Calculated properties

zincblende GaBi, (110) slab, film thickness 9.1 Å | PET-MAD-S 1.6 (machine-learned potential) | surface energy σ: 0.41 J/m²
TiCrSb2, (10-10) film, about 14 Å thick | PBEsol | total magnetic moment per atom: 0.62 Bohr magnetons per atom
FeNbO4 (F222), Mn_Fe, 1 out of 8 | PBEsol+U | total spin magnetic moment of the cell: 1 μB | largest atomic spin magnetic moment: 4.099 μB
wurtzite MgO, (10-10) slab, film thickness 11.4 Å | LDA | electron affinity χ: 2.85 eV [observed: MgO (Fm-3m): electron affinity 1 eV]